| compound | space group | case | functional | electron work function [eV] |
|---|---|---|---|---|
| Co$_3$Mn$_4$ | R-3 | (10-10) face | r2SCAN | 4.21 |
| LiMnH3 | Pmmn | (110) surface | r2SCAN | 2.57 |